Formula; Space group; Case; Method; Remark; Formation energy [eV]
SnHgSe2; R3m; neutral Se vacancy (next to 3 Hg), 28-atom cell, from the pure elements; rVV10; -; 1.20
GeSi3C3Sn; C2; neutral carbon vacancy (V_C) (site 4 of 4), 32-atom cell, μi = μi(pure element); r2SCAN+SOC; -; 2.55
Cd3AgPS6; Cc; neutral cadmium self-interstitial (Cd_i), 44-atom cell, μi = μi(pure element); DFT-PBEsol; -; 1.03
Pd7ScP2; I4/mmm; neutral phosphorus antisite on the palladium site (P_Pd) (11-fold site), 30-atom cell, μi = μi(pure element); DFT-PBEsol; -; 1.64
AlGaAs2; P3m1; neutral arsenic vacancy (V_As) (site 2 of 6), 36-atom cell, μi = μi(pure element); DFT-PBEsol; doubtful; 3.10
CuMg7O8; P4/mmm; neutral magnesium antisite on the copper site (Mg_Cu), 64-atom cell, μi = μi(pure element); MACE-MPA-0 (machine-learned potential); -; -4.33
Au2CoSc3; P4/mmm; neutral scandium antisite on the cobalt site (Sc_Co), 24-atom cell, μi = μi(pure element); DFT (r2SCAN); doubtful; 1.84
CuMg2As2O8; P-1; neutral oxygen vacancy (V_O) (site 4 of 4), 26-atom cell, μi = μi(pure element); SOGGA; doubtful: it includes the strain energy of another functional's geometry; 2.80